Simulation summary

r2SCAN run on Aurivillius-phase SrBi₂Ta₂O₉ (space group Cmc2₁), manganese replacing strontium (Mn_Sr) finished: minimum Mn–O interatomic distance in charge state +1 = 1.95 Å, displacement of Mn from the lattice site in charge state +1 = 0.96 Å